First-principles data

CH5ClNO3PZn (No. 14) / r2SCAN+rVV10 / mean on site force constant (Cl): 67 N/m
CrO (Cccm) / r2SCAN+U / mean on site force constant (Cr): 230 N/m / mean on site force constant (O): 225 N/m
MgSiO3 (Pbca) / r2SCAN / mean on site force constant (Mg): 176 N/m / mean on site force constant (Si): 744 N/m / mean on site force constant (O): 337 N/m
BaLaGaO4 (No. 19) / r2SCAN / mean on site force constant (Ba): 99 N/m / mean on site force constant (La): 186 N/m / mean on site force constant (Ga): 374 N/m / mean on site force constant (O): 159 N/m
Ba5Rh2O9 (No. 150) / r2SCAN / mean on site force constant (Ba): 95 N/m / mean on site force constant (Rh): 492 N/m / mean on site force constant (O): 124 N/m
La2MnZrS6 (No. 14) / r2SCAN / mean on site force constant (La): 104 N/m / mean on site force constant (Mn): 68 N/m / mean on site force constant (Zr): 169 N/m / mean on site force constant (S): 102 N/m
La3O3S (No. 148) / r2SCAN / mean on site force constant (La): 172 N/m / mean on site force constant (O): 112 N/m / mean on site force constant (S): 90 N/m
A-site-ordered perovskite ErCu3Fe4O12 / r2SCAN+U / mean on site force constant (Er): 92 N/m / mean on site force constant (Cu): 360 N/m / mean on site force constant (Fe): 248 N/m / mean on site force constant (O): 207 N/m
C7H10O5 (P1) / r2SCAN+rVV10 / mean on site force constant (C): 799 N/m / mean on site force constant (H): 230 N/m / mean on site force constant (O): 470 N/m
SrZn2As2 (No. 164) / r2SCAN / mean on site force constant (Sr): 76 N/m / mean on site force constant (Zn): 71 N/m / mean on site force constant (As): 122 N/m
Ag2Cr3SbS8 (No. 166) / r2SCAN / mean on site force constant (Ag): 67 N/m / mean on site force constant (Cr): 181 N/m / mean on site force constant (Sb): 190 N/m / mean on site force constant (S): 143 N/m
Ba3Fe2PtO9 (No. 186) / r2SCAN+U / mean on site force constant (Ba): 101 N/m / mean on site force constant (Fe): 277 N/m / mean on site force constant (Pt): 646 N/m / mean on site force constant (O): 147 N/m
Zr2Ni2GaBi (No. 122) / r2SCAN / mean on site force constant (Zr): 175 N/m / mean on site force constant (Ni): 140 N/m / mean on site force constant (Ga): 116 N/m / mean on site force constant (Bi): 189 N/m
CsSb2F7 (No. 15) / r2SCAN / mean on site force constant (Cs): 31 N/m / mean on site force constant (Sb): 335 N/m / mean on site force constant (F): 106 N/m
NiTeO4 (No. 74) / r2SCAN+U / mean on site force constant (Ni): 215 N/m / mean on site force constant (Te): 673 N/m / mean on site force constant (O): 227 N/m
LaCu3S3 (No. 162) / r2SCAN / mean on site force constant (La): 131 N/m / mean on site force constant (Cu): 48 N/m / mean on site force constant (S): 123 N/m
Sb2O5 (No. 15) / r2SCAN / mean on site force constant (Sb): 552 N/m / mean on site force constant (O): 254 N/m
Heusler Co2MnGa / r2SCAN / mean on site force constant (Co): 172 N/m / mean on site force constant (Mn): 189 N/m / mean on site force constant (Ga): 173 N/m
Ta3W(PO4)6 (No. 146) / r2SCAN+U / mean on site force constant (Ta): 597 N/m / mean on site force constant (W): 433 N/m / mean on site force constant (P): 1012 N/m / mean on site force constant (O): 373 N/m
CsLiCl2 (C2/c) / r2SCAN+rVV10 / mean on site force constant (Cs): 27 N/m / mean on site force constant (Li): 55 N/m / mean on site force constant (Cl): 46 N/m
SmBi2O4I (No. 123) / r2SCAN / mean on site force constant (Sm): 187 N/m / mean on site force constant (Bi): 194 N/m / mean on site force constant (O): 142 N/m / mean on site force constant (I): 41 N/m
CaTaF7 (No. 11) / r2SCAN / mean on site force constant (Ca): 85 N/m / mean on site force constant (Ta): 736 N/m / mean on site force constant (F): 155 N/m
TiGeO4 (No. 65) / r2SCAN / mean on site force constant (Ti): 338 N/m / mean on site force constant (Ge): 379 N/m / mean on site force constant (O): 249 N/m
Co2CrGa (No. 225) / r2SCAN / mean on site force constant (Co): 162 N/m / mean on site force constant (Cr): 174 N/m / mean on site force constant (Ga): 180 N/m
La4MgSi3O13 (No. 173) / r2SCAN / mean on site force constant (La): 200 N/m / mean on site force constant (Mg): 95 N/m / mean on site force constant (Si): 746 N/m / mean on site force constant (O): 255 N/m
AgCrTiS4 (No. 24) / r2SCAN / mean on site force constant (Ag): 78 N/m / mean on site force constant (Cr): 162 N/m / mean on site force constant (Ti): 114 N/m / mean on site force constant (S): 139 N/m
YMgScSe4 (Imma) / r2SCAN+rVV10 / mean on site force constant (Y): 136 N/m / mean on site force constant (Mg): 84 N/m / mean on site force constant (Sc): 112 N/m / mean on site force constant (Se): 104 N/m
Al2SeO6 (No. 58) / r2SCAN / mean on site force constant (Al): 314 N/m / mean on site force constant (Se): 772 N/m / mean on site force constant (O): 305 N/m
Sc4SbN3 (No. 194) / r2SCAN / mean on site force constant (Sc): 200 N/m / mean on site force constant (Sb): 113 N/m / mean on site force constant (N): 176 N/m
Ti6C3N2 (No. 12) / r2SCAN / mean on site force constant (Ti): 275 N/m / mean on site force constant (C): 274 N/m / mean on site force constant (N): 231 N/m
YIn3S6 (P21/m) / r2SCAN / mean on site force constant (Y): 114 N/m / mean on site force constant (In): 116 N/m / mean on site force constant (S): 112 N/m
Ga2Hf5N3 (No. 166) / r2SCAN / mean on site force constant (Ga): 97 N/m / mean on site force constant (Hf): 239 N/m / mean on site force constant (N): 213 N/m